DFT results

Q: What does AM05 give for rubidium hexafluoroantimonate (RbSbF6) (space group R-3) ((10-10) biaxial strain, ε = -2.4%)?
A: The me* is 1.02 mₑ.

Q: What does HSE06@PBE give for ordered GeS0.2Te0.8 (space group Cm) ((001) biaxial strain, ε = +1.2%)?
A: The computed Eg is 0.7 eV.

Q: What does PBE give for Ba2H3NS6 (space group P-62m)?
A: The wavenumber of the lowest-lying optical phonon at the Brillouin zone centre (negative if imaginary) is -53.66 cm^-1.

Task: estimate the r2SCAN result for NaMnVF6 (space group P42nm).
Answer: net spin moment 0.8 μ_B/atom

Task: estimate the PBE result for Ir2Sb (space group Fm-3m).
Answer: K0 205 GPa

Q: What does r2SCAN+rVV10 give for an isolated sheet of VFeCl6?
A: The highest spin magnetic moment among all atomic sites is 3.912 μ_B.

Q: What does PBE+D3(BJ) give for MgZn6Se7 (space group R3m) (+0.8% biaxial strain in the (0001) plane)?
A: The me* is 0.10 mₑ.

Q: What does PBE give for ordered CsCl0.8I0.2 (space group P4/mmm)?
A: The atomic volume is 46 A^3/atom.

Task: estimate the PBE result for marcasite-type iron diselenide (space group Pnnm).
Answer: computed Eg 0.4 eV
In experiments on it, the band gap is 0.9 eV.

Task: estimate the r2SCAN result for TaHfN (space group P4/nmm).
Answer: formation energy -0.8 eV/atom

Q: What does PBEsol give for Mg3SeTe2 (space group Imm2)?
A: The polycrystalline shear modulus in the Voigt-Reuss-Hill approximation is 12.70 GPa, the VRH-averaged elastic modulus E is 34.44 GPa, the ν (Hill average) is 0.356, the polycrystalline P-wave velocity is 3.938 km/s and the shear sound speed (polycrystalline) is 1.863 km/s.

Q: What does PBE give for ordered Sn0.25Si0.75 (space group P3m1) (at the lattice parameters of GeSi3)?
A: The second-order elastic constant C33 is 223.3 GPa, the second-order elastic constant C44 is 32.98 GPa, the ν (Hill average) is 0.344, the polycrystalline P-wave velocity is 6.440 km/s, the shear sound speed (polycrystalline) is 3.142 km/s and the Debye temperature from elastic constants is 380.1 K.

Task: estimate the PET-OMat-S (machine-learned potential) result for MgCo3O4 (space group P3m1).
Answer: K0 129 GPa

Q: What does PET-OMAD-S (machine-learned potential) give for GeTiO4 (space group P-421m) (-1.6% biaxial strain in the (001) plane)?
A: The elastic strain energy is 5.451 meV/atom and the mean in-plane normal stress in the tension-positive convention is -5.684 GPa.

Q: What does EAM (force field) give for Fe6Co5Ni (space group Cmmm) ((001) biaxial strain, ε = +1%)?
A: The elastic strain energy is 0.823 meV/atom and the mean in-plane normal stress in the tension-positive convention is 1.188 GPa.

Q: What does PBEsol give for CoPdNi2 (space group Pmm2)?
A: The wavenumber of the lowest-lying optical phonon at the Brillouin zone centre (negative if imaginary) is 113.2 cm^-1.

Q: What does PBE+D3 give for AlBNSb (space group P-6m2)?
A: The formation energy is 0.3 eV/atom.

Q: What does LDA give for a sheet of VS2 (-1.5% uniaxial strain along a shortest lattice vector)?
A: The net spin moment is 0.0 μ_B/atom.

Q: What does r2SCAN+rVV10 give for Au4In3Sn (space group Pmm2) (uniaxial [001] strain of -2.4%) (remark: doubtful)?
A: The elastic strain energy is 2.325 meV/atom.

Q: What does PBEsol give for Y2GeSiO7 (space group C2/m) (C2/m ordered phase, 100% dissimilar pairs)?
A: The D_calc is 4.372 g/cc, the ⟨dNN⟩ is 1.788 angstrom, the a-axis length is 10.68 angstrom, the unit-cell edge length b is 9.045 angstrom, the unit cell dimension c is 6.919 angstrom and the β (conventional cell) is 117.4 °.

Task: estimate the PBE result for PdCr2RuP4 (space group P-3m1) ((0001) biaxial strain, ε = +1.2%).
Answer: atomic volume 14 A^3/atom

Task: estimate the PBE result for MgZn5S6 (space group Cm) (uniaxial [001] strain of +2%).
Answer: longest center-to-vertex distance in the S coordination polyhedron 2.462 angstrom and mean ε_trans -0.645 %

Task: estimate the RPBE result for MnFeNi6 (space group P4/mmm).
Answer: computed Eg 0.0 eV

Task: estimate the PBEsol result for rock-salt ScSe (space group Fm-3m).
Answer: second-order elastic constant C44 23.45 GPa